Formula & Method & Remark & Migration barrier of the Mo_Rh–V_Rh complex in the [1$\bar{1}$0] direction [eV] & Migration barrier of the Mo_Rh–V_Rh complex in the [11$\bar{4}$] direction [eV] & Migration energy of the Mo interstitial or interstitialcy along [1$\bar{1}$0] [eV] & Migration energy of the Mo interstitial or interstitialcy along [11$\bar{4}$] [eV] \\
\hline
Mo grain boundary diffusion along the Σ9 (221)[1$\bar{1}$0] symmetric tilt boundary in fcc Rh & RPBE & the same calculation in r2SCAN missed its lab check & 0.97 & 0.98 & 0.86 & 1.13 \\